DFT results

Si5Ge3 (P-43m) / B3LYP (remark: doubtful: it includes the strain energy of another functional's geometry) / ΔE_mix vs. Fd-3m Ge and Fd-3m Si: 20.80 meV atom⁻¹
ordered Si0.375Ge0.625 (P-43m, No. 215) / DFT (PBE) (remark: doubtful) / ΔE_mix vs. Fd-3m Ge and Fd-3m Si: 21.06 meV atom⁻¹
zinc-blende SiGe (F-43m) / hybrid DFT (HSE06) (remark: doubtful: it includes the strain energy of another functional's geometry) / ΔE_mix vs. Fd-3m Ge and Fd-3m Si: 41.71 meV atom⁻¹